First-principles data

r2SCAN run on HoPt5Si (space group P4/mmm, tetragonal) finished: modulus of rigidity = 80 GPa, tensile modulus = 213 GPa
r2SCAN+U run on Fe7O8 (space group P-1) finished: theoretical band gap E_g = 0.96 eV
HSE06 run on Ca3(BO3)As (space group P63/mmc) finished: theoretical E_g (direct) = 3.05 eV
r2SCAN run on Ge4Ni7 (space group Imm2, orthorhombic) finished: mean atomic volume = 12.0 Å3/atom
HSE06 run on Ruddlesden–Popper O7Sr3V2 (space group I4/mmm, tetragonal) finished: theoretical band gap E_g = 2.46 eV
r2SCAN run on MoNb2Ti3 (space group P2_1/m, monoclinic), (102) face finished: E_vac − E_F = 3.41 eV
r2SCAN run on Al5Ni2Zr (space group I4/mmm, tetragonal), (114) face, NSP calculation finished: E_vac − E_F = 4.49 eV
r2SCAN+rVV10 run on AgIn3As2S2 (space group P-4m2) finished: modulus of rigidity = 19 GPa, tensile modulus = 53 GPa